| Compound | System | Functional | Remark | Result |
|---|---|---|---|---|
| BSG oxide with a 4:15 B-to-Si atomic ratio (simulation cell Si30B8O72) | reaction Si-O + HF → Si-F + H-O of one molecule with one Si-O bond, attack at Si 4-fold coordinated by O, leaving O linked to 1 B and 1 Si with a 137° bond angle, one 1.63 Å bond chosen for low product energy | transition-state theory on r2SCAN+rVV10 | not checked against measurements; the glass is a bond-switching model; may be several orders of magnitude too high; no tunnelling or back reaction | lg k at 25 °C (rate constant k in s⁻¹, reactant molecule already beside the bond) -0.9; lg r at 25 °C (reaction frequency r per bond in s⁻¹, gas uptake equilibrated at 1 bar) -3.4 |
| Be-doped rock-salt MgO (2 Be replacing Mg in 16 formula units) | one quasi-random atomic arrangement, (111) film strained +1% along both in-plane directions, symmetry P1, pseudo-cubic axes a, b, c from shortest to longest | PBEsol | not checked against measurements | a-axis lattice constant 4.207 Å; lattice parameter b 4.208 Å; unit-cell dimension c 4.227 Å; V per formula unit 18.70 Å3; largest deviation of α, β or γ from 90° 1.1 degrees |